Simulation summary

formula & case & method & remark & gain in potential energy (at 220.3 fs) [eV] & gain in potential energy (at 556.3 fs) [eV] \\
\hline
bare (100) face of Ge with tilted dimers in p(2×2) periodicity & one impact of a neutral 15 eV Ar atom, polar angle 0°, aim offset 0.1 Å from the middle of the largest open gap between the top atoms, incoming line 1.88 Å from Ge (1.6 Å below top) and 0.26 Å from Ge (3.0 Å below top), 0 K substrate, depths below the host's highest atom, negative above it & r²SCAN molecular dynamics & one trajectory, not a mean & 9.36 & 5.88 \\